With r²SCAN+D3(BJ), we obtain for O substituting for C (next to 5 Nb and 1 Ti) in TiNb2WC2 (Pm) (1 in 8) a density of states within about 0.4 eV of the Fermi level of 0.400 states/eV per atom.
Calculations on a Ca-on-Mo substitution (CaMo) in MoAs₂ (C2/m, No. 12) (1 out of 12) with HISS yield a density of states within about 0.4 eV of the Fermi level of 0.180 states/eV per atom.
Calculations on Ca10PbSb5 (C2/m) (close pair) with DFT (LDA) (remark: doubtful: it includes the strain energy of another functional's geometry) yield an interaction energy of the pair (negative for attraction) of -0.043 eV.
Calculations on ordered InTe₀.₂₅S₀.₇₅ (Fmm2, No. 42) with DFT-PBEsol yield a formation energy of -0.37 eV per atom.
Calculations on a neutral Al-on-C antisite defect (AlC) (next to 6 Ti) in Ti₃WAl₂C₂ (P3m1, No. 156) (32 atoms per supercell) with DFT-PBEsol yield a density of states within about 0.4 eV of the Fermi level of 0.458 states/eV per atom.
With DFT-HSE06, we obtain for Gd substituting for Y (site 2 of 2) in Y6As5S (C2/m) (1 in 18) (remark: doubtful: it includes the strain energy of another functional's geometry) a substitution energy of 0.20 eV.
With DFT-PBEsol, we obtain for SnSi₃C (Cm, No. 8) a formation energy of 0.33 eV per atom.
Calculations on TiCu₅Au₄ (C2/m, No. 12) with DFT-PBEsol yield a formation energy of -0.13 eV per atom.
With DFT-HSE06, we obtain for Rh₂CoAl (P3m1, No. 156) a density of states within about 0.2 eV of the Fermi level of 0.371 states/eV per atom, a spin polarisation near the Fermi level of 24.89 % and a largest spin moment on one atom of 1.777 μB.
With DFT-HSE06, we obtain for the (100) surface of PdCu3 (I4/mmm) (3.7 Å film) (remark: doubtful: the k-mesh, or the interpolation on it, may be too coarse) a density of states within about 0.2 eV of the Fermi level of 0.362 states/eV per atom.
With SevenNet-0 (machine-learned potential), we obtain for Ba₂IrO₄ (I4/mmm, No. 139) a formation energy of -1.91 eV per atom.
Calculations on Sc₃Si₂ (P4/mbm, No. 127) with DFT (LDA) yield a density of states within about 0.4 eV of the Fermi level of 0.934 states/eV per atom.
Calculations on GdAg₂ (I4/mmm, No. 139) with DFT-PBEsol yield a density of states within about 0.2 eV of the Fermi level of 0.596 states/eV per atom, a mean Fermi velocity of 4.140 10⁵ m/s, a spin polarisation near the Fermi level of -20.75 % and a largest spin moment on one atom of 7.018 μB.
With revTPSS, we obtain for Zr₃Nb₃Au₂ (R32, No. 155) (remark: doubtful: it includes the strain energy of another functional's geometry) a formation energy of -0.26 eV per atom.
Calculations on a Ga-on-Si substitution (GaSi) (next to 1 Si, 5 Ti and 3 Zr) in Zr₂Ti₃Si₄ (P2₁/c, No. 14) (1 out of 16) with DFT-PBEsol yield a density of states within about 0.4 eV of the Fermi level of 0.645 states/eV per atom.
In the lab, ScCuO2 (phase not stated) shows an optical gap of 3.3 eV. With DFT-r2SCAN, we obtain for 2H-ScCuO₂ (P6₃/mmc, No. 194) a theoretical widest gap near the Fermi level of 2.574 eV and a theoretical gap between filled and empty levels of 2.574 eV.
Calculations on the (0001) surface of Ti2W3 (R-3m) (9.1 Å film) with TM (remark: doubtful: it includes the strain energy of another functional's geometry) yield a surface energy of 3.14 J/m².
Calculations on Au₆Ag₅Ge(001) surface (Immm, No. 71) (18.3 Å thick film) with r²SCAN+SOC yield a work function of 4.58 eV.
Calculations on a neutral In vacancy in In2CuMnS4 (I-42m) (32-atom cell) with DFT-r2SCAN yield a mean outward shift of the defect site's first shell of neighbours of -0.093 Å and a largest shift of a host atom of 0.203 Å.
With TM, we obtain for FePdTe₄ (P2/m, No. 10) a net magnetic moment of 0.10 μB per atom.
With DFT-r2SCAN, we obtain for the (11-20) surface of LaZnPS (R-3m) (10.8 Å film) an ionization potential of 4.30 eV.
Calculations on Li substituting for Cu (site 2 of 5) in NiAg2Cu5 (R3m) (5% Li) with DFT-r2SCAN yield a mean distance from the doped site to its 12 nearest neighbours of 2.593 Å and a change in volume per atom of 0.347 %.
With GFN1-xTB (tight binding), we obtain for Ge3SnSiC3 (Cm) a volume of 14.9 Å³ per atom.
Calculations on InSiO₃ (P-31m, No. 162) with DFT-PBEsol yield a formation energy of -2.01 eV per atom.